Calculated properties

compound & symmetry & system & functional & remark & result & expt. \\
\hline
Ba$_{2}$Pt$_{2}$Al(11$\bar{2}$0) slab & #166 & film 8.7 angstroms in thickness & MS0 & - & work function 2.33 eV & - \\
hexagonal GdPdAl(10$\bar{1}$0) slab & - & film 12.4 angstroms in thickness & r²SCAN & doubtful: it includes the strain energy of another functional's geometry & surface energy γ 1.38 J/m^2 & - \\
MnTa$_{2}$S$_{6}$ & #12 & 2D sheet, 2 layers thick & r2SCAN+D3(BJ) & - & cleavage energy E$_{cl}$ 0.41 J/m^2 & - \\
Sr$_{2}$Zn$_{3}$Ga$_{4}$Si & #115 & neutral zinc vacancy (5-fold site), relative to the pure elements, supercell of 30 atoms & r2SCAN+rVV10 & - & energy of formation 1.21 eV & - \\
Mg$_{2}$Ir$_{2}$Li$_{3}$Zn & #21 & - & GGA-PBEsol & - & average DOS within approximately ±0.4 eV of the Fermi level 0.363 states/eV per atom & - \\
Mg$_{2}$InCuAl$_{3}$Ge$_{2}$ & #38 & - & MS-PBEl & - & calculated E$_{gap}$ 0.00 eV & - \\
Pb2CdSnSe4 & R-3m & neutral Pb-on-Sn antisite, 32-atom cell & HSE & - & calculated largest gap near E$_{F}$ 0.654 eV; calculated occupied-unoccupied gap 0.654 eV & - \\
Mo₂WTiSi₈ & #123 & V_W⁰, pure-element reservoirs, 48-atom supercell & PET-MAD-S 1.6 (machine-learned potential) & - & energy of formation 3.80 eV & - \\
VW3Cr2B4 & C2 & - & rev-vdW-DF2 & - & average DOS within approximately ±0.4 eV of the Fermi level 0.553 states/eV per atom & - \\
LaAu$_{2}$Ge$_{2}$ & #129 & neutral germanium vacancy (5-fold site), relative to the pure elements, supercell of 30 atoms & HSE & doubtful: it includes the strain energy of another functional's geometry & energy of formation 1.80 eV & - \\
CaYSc2Se4 & P2/m & neutral Y interstitial, 32-atom cell, from the pure elements & r²SCAN & doubtful: the cell, or its vacuum, may be too small for this result & energy of formation 4.17 eV & - \\
Mo$_{3}$Co & #223 & - & r²SCAN & - & cell volume per atom 14.5 Å^3/atom & - \\
Cd$_{2}$Hg$_{3}$ZnSe$_{6}$ & #156 & neutral selenium on the mercury site (site 3 of 3), relative to the pure elements, supercell of 36 atoms & r²SCAN & - & energy of formation 1.72 eV & - \\
Ti$_{2}$RuNi$_{2}$Al$_{5}$ & #123 & - & GGA-PBEsol & - & average DOS within approximately ±0.4 eV of the Fermi level 0.625 states/eV per atom & - \\
Rh$_{4}$Co$_{6}$NiRu & #2 & - & r²SCAN & - & average DOS within approximately ±0.4 eV of the Fermi level 1.016 states/eV per atom; spin polarisation in the vicinity of the Fermi level -42.08 %; largest atomic spin magnetic moment 2.106 Bohr magnetons & - \\
InGa2TeSe2 & Cm & sheet, 1 layer & rev-vdW-DF2 & doubtful & VBM depth below vacuum 5.37 eV & - \\
NaCu$_{4}$S$_{4}$ & #164 & - & r²SCAN & - & lattice parameter a 3.795 angstrom; cell parameter along the c axis 12.05 angstrom; density ρ 4.479 g/cm^3; mean NN distance 2.288 angstrom; mean nearest-neighbour (NN) distance of sulfur for a coordination number of 4 2.251 angstrom & a = 3.83, c = 12.07 Å \\
Co$_{3}$PtNi$_{2}$(100) slab & #12 & film 11.4 angstroms in thickness & DFT-LDA & doubtful: it includes the strain energy of another functional's geometry & surface energy γ 2.99 J/m^2 & - \\
PtSnMoS$_{6}$ & #149 & 2D sheet, 1 layer thick & HSE & doubtful: the cells may differ in a second way, such as a distortion that only some of them made, so their differences needn't come from the stated change & VBM depth below vacuum 6.11 eV & - \\
Ca$_{2}$Sn$_{2}$SeS$_{3}$ & #139 & - & WC & - & E$_{form}$ -1.32 eV atom⁻¹ & - \\
Au$_{4}$AgCu$_{2}$ & #55 & neutral gold on the silver site, 28-atom simulation cell & r²SCAN & - & avg. 1NN radial relaxation around the defect (+ outward, − inward) -0.003 angstrom; maximum host-atom displacement 0.045 angstrom & - \\
Sc$_{2}$BiSbO$_{8}$(010) slab & #65 & film 10.4 angstroms in thickness & r2SCAN+D3(BJ)-ATM & - & surface energy γ 0.92 J/m^2 & - \\
LiBa2RuO6 & Fm-3m & - & r2SCAN+D3(BJ)-ATM & doubtful: it includes the strain energy of another functional's geometry & E$_{form}$ -2.13 eV atom⁻¹ & - \\
Sc$_{3}$Ni$_{2}$In$_{4}$ & #174 & neutral nickel vacancy (9-fold site), relative to the pure elements, supercell of 27 atoms & BEEF-vdW & doubtful: it includes the strain energy of another functional's geometry & energy of formation 1.65 eV & - \\
Ga$_{3}$AsSb$_{2}$ & #25 & neutral arsenic vacancy, 24-atom simulation cell & r²SCAN & doubtful: a label or description may not fit the structure that was computed & avg. 1NN radial relaxation around the defect (+ outward, − inward) -0.630 angstrom & - \\
Pb$_{2}$CdS$_{3}$(001) slab & #71 & film 18.2 angstroms in thickness & GGA-PBEsol & - & surface energy γ 0.45 J/m^2 & - \\
La$_{5}$YAg$_{4}$ & #123 & - & r²SCAN & - & average DOS within approximately ±0.2 eV of the Fermi level 1.036 states/eV per atom & - \\
YTlSeTe & #187 & neutral selenium self-interstitial, relative to the pure elements, supercell of 32 atoms & PET-OMat-S (machine-learned potential) & - & energy of formation 0.36 eV & - \\
PdHg(001) slab & #198 & film 10.4 angstroms in thickness & r²SCAN & - & mean NN distance 2.723 angstrom; slab thickness between the outermost nuclei 8.918 angstrom; minimum interatomic distance 2.642 angstrom & - \\
Pd4Zn2GaSn & P4/mmm & Al substituting for Zn (14-fold site), 1 in 8 & HSE & - & substitutional energy -0.46 eV & - \\
Ni5AsTe2 & I4/mmm & - & rev-vdW-DF2 & doubtful: it includes the strain energy of another functional's geometry & E$_{form}$ -0.19 eV atom⁻¹ & - \\
Zr6Co3RuSn6 & P-6 & - & PET-OMat-S (machine-learned potential) & - & polycrystalline transverse sound velocity 2.413 km s⁻¹; θ$_{D}$^el 298.1 K & - \\